Computed values

| compound | space group | theory | result |
|---|---|---|---|
| Sr4Au3In | Pmm2, No. 25 | r2SCAN meta-GGA | absorptive part of the interband relative permittivity at 0.5 eV 71; absorptive part of the interband relative permittivity at 0.75 eV 44; absorptive part of the interband relative permittivity at 1 eV 29; absorptive part of the interband relative permittivity at 1.25 eV 18; absorptive part of the interband relative permittivity at 1.5 eV 13; absorptive part of the interband relative permittivity at 2 eV 7.3 |
| YAu2ZnAl | I-4m2, No. 119 | r2SCAN meta-GGA | absorptive part of the interband relative permittivity at 0.5 eV 77; absorptive part of the interband relative permittivity at 0.75 eV 36; absorptive part of the interband relative permittivity at 1 eV 18; absorptive part of the interband relative permittivity at 1.25 eV 15; absorptive part of the interband relative permittivity at 1.5 eV 16; absorptive part of the interband relative permittivity at 2 eV 6.3 |
| Y2Zn2Al3 | Cmcm, No. 63 | r2SCAN meta-GGA | absorptive part of the interband relative permittivity at 3 eV 15; absorptive part of the interband relative permittivity at 5 eV 7.4 |
| Bi6SbO12 | R-3, No. 148 | r2SCAN meta-GGA | absorptive part of the interband relative permittivity at 3 eV 0.55; absorptive part of the interband relative permittivity at 5 eV 6.7 |
| Zr6NiSn2 | P-62m | r2SCAN meta-GGA | absorptive part of the interband relative permittivity at 0.5 eV 51; absorptive part of the interband relative permittivity at 0.75 eV 29; absorptive part of the interband relative permittivity at 1 eV 22; absorptive part of the interband relative permittivity at 1.25 eV 29; absorptive part of the interband relative permittivity at 1.5 eV 28; absorptive part of the interband relative permittivity at 2 eV 17 |
| SrLaZn2 | P4/mmm, No. 123 | r2SCAN meta-GGA | absorptive part of the interband relative permittivity at 0.5 eV 51; absorptive part of the interband relative permittivity at 0.75 eV 48; absorptive part of the interband relative permittivity at 1 eV 34; absorptive part of the interband relative permittivity at 1.25 eV 21; absorptive part of the interband relative permittivity at 1.5 eV 21; absorptive part of the interband relative permittivity at 2 eV 17 |
| Ni2BiTe | P-6m2, No. 187 | r2SCAN meta-GGA | absorptive part of the interband relative permittivity at 3 eV 14; absorptive part of the interband relative permittivity at 5 eV 7.1 |
| Ta2Ga3Al | C2/m | r2SCAN meta-GGA | absorptive part of the interband relative permittivity at 0.5 eV 52; absorptive part of the interband relative permittivity at 0.75 eV 43; absorptive part of the interband relative permittivity at 1 eV 32; absorptive part of the interband relative permittivity at 1.25 eV 27; absorptive part of the interband relative permittivity at 1.5 eV 27; absorptive part of the interband relative permittivity at 2 eV 25 |
| CaBi2Sb | P4/mmm, No. 123 | r²SCAN+rVV10 | absorptive part of the interband relative permittivity at 0.5 eV 75; absorptive part of the interband relative permittivity at 0.75 eV 67; absorptive part of the interband relative permittivity at 1 eV 44; absorptive part of the interband relative permittivity at 1.25 eV 39; absorptive part of the interband relative permittivity at 1.5 eV 36; absorptive part of the interband relative permittivity at 2 eV 17 |
| LaMgPt4 | F-43m, No. 216 | r2SCAN meta-GGA | absorptive part of the interband relative permittivity at 3 eV 13; absorptive part of the interband relative permittivity at 5 eV 8.1 |
| Mg6PdCu2 | Immm, No. 71 | r2SCAN meta-GGA | absorptive part of the interband relative permittivity at 3 eV 5.6; absorptive part of the interband relative permittivity at 5 eV 2.6 |
| La2Ag4Zn3 | Fmmm, No. 69 | r2SCAN meta-GGA | absorptive part of the interband relative permittivity at 3 eV 7.2; absorptive part of the interband relative permittivity at 5 eV 7.8 |
| YIrPdGe2 | I-4m2, No. 119 | r2SCAN meta-GGA | absorptive part of the interband relative permittivity at 3 eV 8.6; absorptive part of the interband relative permittivity at 5 eV 8.5 |
| LaAg4ZnAl2 | R-3m | r2SCAN meta-GGA | absorptive part of the interband relative permittivity at 3 eV 11; absorptive part of the interband relative permittivity at 5 eV 5.5 |
| Ta10Ge7 | P-31m, No. 162 | r2SCAN meta-GGA | absorptive part of the interband relative permittivity at 0.5 eV 75; absorptive part of the interband relative permittivity at 0.75 eV 51; absorptive part of the interband relative permittivity at 1 eV 40; absorptive part of the interband relative permittivity at 1.25 eV 37; absorptive part of the interband relative permittivity at 1.5 eV 35; absorptive part of the interband relative permittivity at 2 eV 22 |
| Nb4AuInC2 | P-6m2, No. 187 | r2SCAN meta-GGA | absorptive part of the interband relative permittivity at 0.5 eV 30; absorptive part of the interband relative permittivity at 0.75 eV 37; absorptive part of the interband relative permittivity at 1 eV 58; absorptive part of the interband relative permittivity at 1.25 eV 33; absorptive part of the interband relative permittivity at 1.5 eV 31; absorptive part of the interband relative permittivity at 2 eV 20 |
| YAu3Al3 | P21/m | r2SCAN meta-GGA | absorptive part of the interband relative permittivity at 0.5 eV 71; absorptive part of the interband relative permittivity at 0.75 eV 49; absorptive part of the interband relative permittivity at 1 eV 44; absorptive part of the interband relative permittivity at 1.25 eV 28; absorptive part of the interband relative permittivity at 1.5 eV 20; absorptive part of the interband relative permittivity at 2 eV 16 |
| WAl14 | P42/mnm, No. 136 | r2SCAN meta-GGA | absorptive part of the interband relative permittivity at 0.5 eV 191; absorptive part of the interband relative permittivity at 0.75 eV 127; absorptive part of the interband relative permittivity at 1 eV 95; absorptive part of the interband relative permittivity at 1.25 eV 77; absorptive part of the interband relative permittivity at 1.5 eV 58; absorptive part of the interband relative permittivity at 2 eV 44 |
| RhAu5Zn6 | Immm | r2SCAN meta-GGA | absorptive part of the interband relative permittivity at 0.5 eV 121; absorptive part of the interband relative permittivity at 0.75 eV 57; absorptive part of the interband relative permittivity at 1 eV 28; absorptive part of the interband relative permittivity at 1.25 eV 16; absorptive part of the interband relative permittivity at 1.5 eV 11; absorptive part of the interband relative permittivity at 2 eV 9.0 |
| MgCuAl4 | Cmcm | r2SCAN meta-GGA | absorptive part of the interband relative permittivity at 0.5 eV 108; absorptive part of the interband relative permittivity at 0.75 eV 80; absorptive part of the interband relative permittivity at 1 eV 70; absorptive part of the interband relative permittivity at 1.25 eV 61; absorptive part of the interband relative permittivity at 1.5 eV 46; absorptive part of the interband relative permittivity at 2 eV 36 |
| La4SbSe2S | Imma, No. 74 | r²SCAN+rVV10 | absorptive part of the interband relative permittivity at 3 eV 5.0; absorptive part of the interband relative permittivity at 5 eV 6.5 |
| YHfZn17 | R3m, No. 160 | r2SCAN meta-GGA | absorptive part of the interband relative permittivity at 3 eV 27; absorptive part of the interband relative permittivity at 5 eV 5.9 |
| ZrPd5As | P4/mmm, No. 123 | r2SCAN meta-GGA | absorptive part of the interband relative permittivity at 0.5 eV 26; absorptive part of the interband relative permittivity at 0.75 eV 29; absorptive part of the interband relative permittivity at 1 eV 22; absorptive part of the interband relative permittivity at 1.25 eV 25; absorptive part of the interband relative permittivity at 1.5 eV 39; absorptive part of the interband relative permittivity at 2 eV 28 |
| Hf3Zr2Rh3 | Immm, No. 71 | r2SCAN meta-GGA | absorptive part of the interband relative permittivity at 0.5 eV 65; absorptive part of the interband relative permittivity at 0.75 eV 55; absorptive part of the interband relative permittivity at 1 eV 46; absorptive part of the interband relative permittivity at 1.25 eV 35; absorptive part of the interband relative permittivity at 1.5 eV 33; absorptive part of the interband relative permittivity at 2 eV 22 |